We ran PBE on AlGaLi₂O₄ (space group C2/m) (-1% biaxial strain in the (001) plane) and found that its computed minimum direct band gap is 4.804 eV.
We ran LDA on B₂CrW (space group Amm2) (+1.2% biaxial strain in the (100) plane) and found that its distance from B to its farthest first-shell neighbor is 1.785 Å and its relative change in the (100) interplanar spacing is -0.780 %.